Calculations on PbSnS2 (Amm2) (-0.5% biaxial strain in the (001) plane) with RS-DDH yield a calculated band gap of 0.79 eV. As measured, unstrained PbSnS2 (Pnma) has an optical gap of 1.05 eV.

Calculations on RuFe2ZnC (P4/mmm) (P = 10 GPa) with GGA-PBEsol yield a net magnetic moment μ of 0.72 μ_B/atom.

With MACE-MPA-0 (machine-learned potential), we obtain for Ni8As2P (C2/m) (+1.6% (001) biaxial strain, out-of-plane dimension fixed) an E_strain of 6.854 meV atom⁻¹ and a mean biaxial stress (tension positive) of 5.601 GPa.

With HSE06@PBE, we obtain for Tl2SnCl6 (Fm-3m) a calculated band gap of 3.41 eV.

With PET-OMat-S (machine-learned potential), we obtain for Hf3Zr3AgSb2 (P-62m) an E_f of -0.38 eV per atom.

Calculations on In2PbMnCl6 (R-3) with MACE-MPA-0 (machine-learned potential) (remark: without LO-TO splitting) yield a top zone-centre optical mode of 237 cm-1.

With PET-OMat-S (machine-learned potential), we obtain for Ba2SrRuO6 (Fm-3m) a G_Hill of 37.75 GPa, a Young's modulus (Voigt–Reuss–Hill average) of 100.8 GPa, a single-crystal elastic constant C11 of 196.5 GPa, a single-crystal elastic constant C12 of 54.09 GPa, a single-crystal elastic constant C44 of 23.97 GPa and a Poisson's ratio (Voigt–Reuss–Hill average) of 0.335.

Calculations on Ba3PbSn2O9 (P-3m1) with M06-SX yield a calculated direct band gap of 2.256 eV.

Calculations on Ru2SiGe (Fm-3m) with WC yield an electronic density of states near the Fermi level (within about 0.4 eV) of 0.213 states/eV per atom.

With vdW-DF2, we obtain for Ta4CoNi3Si4 (Pmm2) an electronic density of states near the Fermi level (within about 0.4 eV) of 0.443 states/eV per atom.

Calculations on MgHg5SeTe5 (P3m1) (uniaxially strained by -2.25% along [1-100]) with r²SCAN yield a V/N of 33.8 Å³ per atom.

With r2SCAN+D3(BJ), we obtain for PbS2 (P42/nmc) (remark: doubtful: it relaxed to a cell whose proportions differ from the given one's by over 8%) an incompressibility of 31 GPa.